With r2SCAN+rVV10, we obtain for atomic N adsorbed on bare anatase TiO2(101) (coverage of 0.86 nm⁻²) a shortest N_ads–Ti_surf bond distance of 1.96 Å and a shortest N_ads–O_surf bond distance of 1.31 Å.
Calculations on Ti(HN(CH3)2)(N(CH3)2)2(NH2)Cp adsorbed on N/Ti-terminated TiN(100) with rev-vdW-DF2 yield a smallest bond length between N of the adsorbate and Ti of the surface of 2.15 Å, a largest Ti-N bond length inside the adsorbate of 2.52 Å, a largest C-N bond length inside the adsorbate of 1.48 Å, a largest Ti-C bond length inside the adsorbate of 2.51 Å and a largest C-C bond length inside the adsorbate of 1.42 Å.
Calculations on Ti(NMe2)4 adsorbed on bare C54-TiSi2(001) (molecular adsorbate, areal density 0.64 nm⁻²) with rev-vdW-DF2 (remark: partly dissociated, with a bond stretched by over 18%; the thin slab distorts; the surface is metastable, as it has a lower form) yield a shortest N_ads–Ti_surf bond distance of 2.08 Å.